Calculated properties

r2SCAN meta-GGA gives ZnNi4Fe (C2/m, No. 12) a magnetization of 0.86 T and a spin polarization ratio at the Fermi level of -61 %.
r2SCAN meta-GGA predicts that Ga4Ru5Ta (P4/mmm, No. 123) has a magnetization of 0.025 T and a spin polarization ratio at the Fermi level of -16 %.
r2SCAN meta-GGA gives SnPt2Ni8 (C2/m, No. 12) a magnetization of 0.42 T and a spin polarization ratio at the Fermi level of -65 %.
r2SCAN+U predicts that MnCaCs2F6 (Fm-3m, No. 225) has a magnetization of 0.34 T.
r2SCAN meta-GGA gives SnFe (C2/m, No. 12) a magnetization of 0.80 T and a spin polarization ratio at the Fermi level of -30 %.
r2SCAN meta-GGA gives Ga2MgCa6 (Immm, No. 71) a magnetization of 0.040 T and a spin polarization ratio at the Fermi level of 74 %.
r2SCAN meta-GGA predicts that EuS2C2N2 (C2/c, No. 15) has a magnetization of 0.63 T.
r2SCAN meta-GGA predicts that ZnAc3Ge (C2/m, No. 12) has a magnetization of 0.045 T.
r2SCAN+rVV10 predicts that Ba8PdN2 (C2/m) has a magnetization of 0.009 T and a spin polarization ratio at the Fermi level of -6 %.
r2SCAN+rVV10 predicts that CeSb3S6 (P21/m) has a magnetization of 0.046 T.
r2SCAN meta-GGA gives AgNi6Y12 (Im-3, No. 204) a magnetization of 0.090 T and a spin polarization ratio at the Fermi level of -19 %.
r2SCAN+rVV10 predicts that YCe2Rb3S6 (C2/m, No. 12) has a magnetization of 0.068 T.